a Ge dangling bond (backed by three O) with added Br near the interface of GeO2 on Ge(001), 3.6 Å into the amorphous GeO2 from interface 2 | HSE06 hybrid DFT (remark: one site in one model; the site was built around H, so may be tight; a lower structure may be missing; not checked against measurements) | energy required to remove Br as a free atom with EF at the top of the Ge valence band 2.55 eV | energy gained on binding a free bromine atom when the Fermi level lies at the conduction band minimum of germanium 2.53 eV